{"formula": "FeIr₈", "sg": "I4/mmm, No. 139", "case": "(110)-oriented surface, 11.4 Å thin film", "xc": "PBEsol", "E_surf [J/m2]": 3.23}
{"formula": "SrAl2TiO6", "sg": "C2/c", "case": "(010) surface, 11.0 Å film", "xc": "PBEsol", "E_surf [J/m2]": 1.99}
{"formula": "β-lead dioxide", "case": "(110)-oriented surface, 10.6 Å thin film", "xc": "optB88-vdW", "E_surf [J/m2]": 0.84}
{"formula": "ZrTi2V2N5", "sg": "I4/mmm", "case": "(110) surface, 4.2 Å film", "xc": "PET-OMat-S (machine-learned potential)", "E_surf [J/m2]": 0.94}